First-principles data

compound	space group	theory	calculated band gap [eV]
Cs2Na2TiTe4	C222	r2SCANh	2.28